Crystal, System, Method, Remark, Result
InAs0.9375P0.0625/In0.125Ga0.875As on InP(001), -, HSE06 + SOC, -, electron barrier from the first layer into the second 0.252 eV; hole barrier from the first layer into the second -0.024 eV; calculated first layer's gap 0.388 eV; calculated second layer's gap 0.616 eV
InP/Zn0.125Mg0.875Se on InP(110), -, HSE06 + SOC, -, hole barrier from the first layer into the second 1.256 eV; calculated first layer's gap 1.384 eV; calculated second layer's gap 3.299 eV
O as an interstitial at the interface of NiSi(010) on Si(001), 0.84×10¹⁴ per cm², r²SCAN, another sort of site lies lower; an idealized interface; this method failed its lab check, segregation energy (from the interior of Si) -0.42 eV; segregation energy (from the interior of NiSi) -2.91 eV; shift of the electron barrier (doped less clean) -0.01 eV
cubic LaMg(110) on a cubic LaPt₂(110) substrate, -, r2SCAN+rVV10, -, work of separation 2.74 J/m²; shortest distance across 2.65 Å; contact potential -0.01 eV
"MoSi2 on Si(111), with segregated Cl", -, r2SCAN with HSE06 band edges, this method failed its lab check, electron barrier 0.37 eV; hole barrier 0.75 eV
rhombohedral ZnPtF₆(011̄2)/triclinic CaGe₂O₅(101̄) heterojunction, -, r2SCAN+rVV10 with HSE06 band edges, -, valence offset (film less substrate) -1.27 eV; conduction offset (film less substrate) -1.67 eV
Im-3m Mo(110) on Fd-3m Ge(110), -, r2SCAN+rVV10, -, shortest distance across 2.48 Å; interface dipole -0.16 eV
Im-3m Fe(110) on Ia-3 La2O3(110), -, r2SCAN+rVV10, -, shortest distance across 2.00 Å; interface dipole 3.57 eV
HfH2 on β-Ga2O3(001), -, r²SCAN, -, interface energy -1.99 J/m²
AgTc on amorphous HfO2, -, r2SCAN with HSE06 band edges, a learned potential made the glass; doubtful, hole barrier 3.851 eV
YIr2 on AlN(0001), -, r2SCAN with HSE06 band edges, this method failed its lab check, electron barrier 2.99 eV; hole barrier 2.62 eV
cubic TiN(100) on a tetragonal Ba₄As₂O(001) substrate, -, r2SCAN+rVV10, this method failed a lab check: work of separation, work of separation 0.65 J/m²
Cu(111)/SrSnO₃(001) (orthorhombic perovskite type) interface, -, r2SCAN+rVV10, this method failed a lab check: a work of adhesion's change between two substrates, work of separation 1.52 J/m²; work of adhesion (at most twice the metal's surface energy) 1.52 J/m²; contact angle 100 degrees
YGa on ZnO(10-10), -, r2SCAN with HSE06 band edges, this method failed its lab check, electron barrier -0.35 eV; hole barrier 2.85 eV
AuAl₂/ZnTe(110) interface, -, r2SCAN with HSE06 band edges, this method failed a lab check: a barrier's change between two contacts on one III–V crystal; this method failed a lab check: a barrier's change between two nitrides or other such compounds on Si or Ge, electron barrier 0.77 eV; hole barrier 1.19 eV
D03 Fe₃Al(111) on a hexagonal Ti(0001) substrate, -, r2SCAN+rVV10, -, shortest distance across 2.16 Å